{"formula": "CdPt3(111) slab", "sg": "Pm-3m, cubic", "case": "slab thickness = 11.5 Å", "xc": "r2SCAN+rVV10", "E_vac − E_F [eV]": 5.07}
{"formula": "Hg2ZnTe3", "sg": "Imm2", "case": "(010) surface, 6.9 Å film", "xc": "GGA-PBEsol", "remark": "doubtful: it includes the strain energy of another functional's geometry", "surface formation energy [J/m²]": 0.22}
{"formula": "MoNTi", "sg": "P3m1, trigonal", "case": "neutral Ti vacancy defect, 27-atom supercell", "xc": "r²SCAN", "mean outward NN displacement Δr around the defect [angstrom]": 0.023, "maximum change in position of a host atom [angstrom]": 0.059}
{"formula": "Al3NiPt", "sg": "P3m1, trigonal", "xc": "r²SCAN", "D(E) averaged from about 0.2 eV below to about 0.2 eV above E_F [states/eV per atom]": 0.193}
{"formula": "Al2BiO6Sc", "sg": "P42/mcm, tetragonal", "xc": "LDA", "m_e* [mₑ]": 0.42}
{"formula": "HfMoS4", "sg": "P-6m2, hexagonal", "case": "substitutional Bi on the S site (next to 3 Mo), with 25% bismuth", "xc": "LDA (VWN)", "D(E) averaged from about 0.4 eV below to about 0.4 eV above E_F [states/eV per atom]": 0.562}
{"formula": "platinum ditelluride(11-20) slab", "sg": "P-3m1, trigonal", "case": "slab thickness = 6.1 Å", "xc": "GGA-PBE", "remark": "doubtful", "D(E) averaged from about 0.2 eV below to about 0.2 eV above E_F [states/eV per atom]": 0.463}
{"formula": "Se8Sn3Ti", "sg": "P-3m1, trigonal", "case": "substitutional Bi on the Sn site (site 2 of 2), substituted fraction x = 1/9", "xc": "PBE+D3(BJ)", "substitutional energy [eV]": 0.89}
{"formula": "CdFSbSr(100) slab", "sg": "P4/nmm, tetragonal", "case": "slab thickness = 6.6 Å", "xc": "PBE+D3(BJ)", "remark": "doubtful: the gap is so narrow that the bands may be crossed or inverted", "calculated electronic band gap [eV]": 0.14}
{"formula": "GeSi", "sg": "R3m, rhombohedral", "case": "substitutional C on the Ge site (next to 1 Ge and 3 Si), with 6.25% carbon", "xc": "GFN1-xTB (tight binding)", "calculated gap between the highest occupied and lowest unoccupied levels [eV]": 0.000}
{"formula": "CaHf2O6Pb", "sg": "Pmm2, orthorhombic", "xc": "MACE-MPA-0 (machine-learned potential)", "cell volume per atom [A^3/atom]": 14.3}
{"formula": "rutile germanium dioxide", "sg": "P42/mnm, tetragonal", "case": "neutral Ge vacancy defect, 24-atom supercell", "xc": "PBE+D3(BJ)", "remark": "doubtful: the moment doesn't fit the electron count, so bands are partly filled on this k-mesh", "total spin magnetic moment of the cell [μB]": 3.803, "maximum site-projected spin moment [μB]": 0.490}